SnO2 (100) [P4_2/mnm]/CaSnO3 (10-14) [R-3], lattice match 2 by r2SCAN+rVV10 with HSE06 band edges → valence band lineup (SnO2 measured from CaSnO3) -0.288 eV, conduction band lineup (SnO2 measured from CaSnO3) -2.24 eV
Ag (111) [Fm-3m] covered by Pt (111) [Fm-3m], lattice match 2 by r2SCAN+rVV10 → work of separation 3.51 J m⁻², minimum interfacial distance 2.82 Å, ΔΦ (Pt relative to Ag) 1.25 eV
InAs/AlAs0.375Sb0.625 on AlSb(001) by HSE06 with spin–orbit coupling → conduction band lineup (AlAs0.375Sb0.625 measured from InAs) 1.13 eV, valence band lineup (InAs measured from AlAs0.375Sb0.625) -0.0598 eV, calculated bandgap of InAs 0.175 eV, calculated bandgap of AlAs0.375Sb0.625 1.25 eV
Rh(001) on SrHfO3(001) (orthorhombic perovskite structure) by r2SCAN+rVV10 (remark: this method failed a lab check: a work of adhesion's change between two substrates) → work of separation 1.75 J m⁻², work of adhesion W_ad (at most 2γ_metal) 1.75 J m⁻², equilibrium contact angle 116 deg